At the HSE06 level, Cr$_{2}$SbO$_{3}$(BO$_{3}$) (R3, no. 146) shows a calculated bandgap energy of 4.43 eV.
At the PBEsol level, La$_{13}$Rh$_{4}$Sb$_{9}$Se$_{4}$ (R3, no. 146) shows a net magnetic moment μ of 0.00 μB/atom.